Computed values

Compound & Symmetry & Functional & Formation energy from the elements [eV per atom] \\
\hline
Cd1 F4 Ni1 & P2/c, monoclinic & r2SCAN+U & -2.38 \\